DFT results

Crystal, Case, Functional, Remark, Bader charge of Sb [e], Net spin moment [μB]
Sb interstitial in a-La2O3, "net charge +2, mean of per-cell minimum-energy sites", r2SCAN, a learned potential made the glass, 1.22, 1